{"compound": "Al9 Ti1 W2", "space_group": "Fmmm", "method": "DFT (LDA)", "electronic DOS in a window of about ±0.4 eV centered on the Fermi energy [states/eV per atom]": 0.378, "energy of mixing ΔE_mix (reference states: TiAl3 and WAl3, both in space group I4/mmm) [meV atom⁻¹]": -37.89}
{"compound": "Ag1 W3", "space_group": "Pm-3m", "system": "substitutional vanadium impurity at the W site, sublattice concentration 1/24", "method": "DFT-PBEsol", "electronic DOS in a window of about ±0.4 eV centered on the Fermi energy [states/eV per atom]": 0.633}
{"compound": "In2 Rh2 Zn1", "space_group": "P4/mbm", "system": "neutral In vacancy, calculated in a cell of 30 atoms", "method": "DFT-PBEsol", "electronic DOS in a window of about ±0.4 eV centered on the Fermi energy [states/eV per atom]": 0.361}
{"compound": "Al2 Co1 Cu3 Ti2", "space_group": "Pm", "system": "neutral Ti vacancy (next to 4 Al, 6 Cu and 4 Ti), calculated in a cell of 32 atoms", "method": "HISS", "electronic DOS in a window of about ±0.4 eV centered on the Fermi energy [states/eV per atom]": 0.358}
{"compound": "Co1 F6 Mg1 Tl2", "space_group": "Fm-3m", "method": "DFT-r2SCAN", "electronic DOS in a window of about ±0.4 eV centered on the Fermi energy [states/eV per atom]": 0.421, "spin polarization near the Fermi level [%]": -100, "highest spin magnetic moment among all atomic sites [Bohr magnetons]": 2.708}
{"compound": "In3 La1 Sc2", "space_group": "P4/mmm", "system": "substitutional Ta impurity at the Sc site, sublattice concentration 1/8", "method": "DFT-PBEsol", "electronic DOS in a window of about ±0.4 eV centered on the Fermi energy [states/eV per atom]": 0.876}
{"compound": "Cr1 La3 O1", "space_group": "Pm-3m", "method": "DFT (LDA)", "electronic DOS in a window of about ±0.4 eV centered on the Fermi energy [states/eV per atom]": 1.075, "spin polarization near the Fermi level [%]": 5.41, "highest spin magnetic moment among all atomic sites [Bohr magnetons]": 3.909}
{"compound": "Ca1 F2 Sr1", "space_group": "R-3m", "system": "substitutional O impurity at the F site, doped with 25% oxygen", "method": "DFT-HSE06", "remark": "doubtful: the average over energy may be far from the value at the Fermi level itself, and can even change the other way", "electronic DOS in a window of about ±0.4 eV centered on the Fermi energy [states/eV per atom]": 0.205}
{"compound": "SrRhPF", "space_group": "P4/nmm", "system": "Ga substituting for Rh, 1 in 8", "method": "DFT (LDA)", "electronic DOS in a window of about ±0.4 eV centered on the Fermi energy [states/eV per atom]": 0.361}
{"compound": "Br6 K2 U1", "space_group": "Fm-3m", "method": "DFT-r2SCAN", "remark": "doubtful", "electronic DOS in a window of about ±0.4 eV centered on the Fermi energy [states/eV per atom]": 0.597, "spin polarization near the Fermi level [%]": 100}
{"compound": "Ti3In", "space_group": "Pm-3n", "system": "Mg substituting for In, 1 in 8", "method": "r2SCAN+SOC", "electronic DOS in a window of about ±0.4 eV centered on the Fermi energy [states/eV per atom]": 1.341}
{"compound": "Ba2 Ca1 Te4 Y1", "space_group": "P2/m", "system": "substitutional La impurity at the Y site, sublattice concentration 1/4", "method": "DFT-r2SCAN", "electronic DOS in a window of about ±0.4 eV centered on the Fermi energy [states/eV per atom]": 0.322}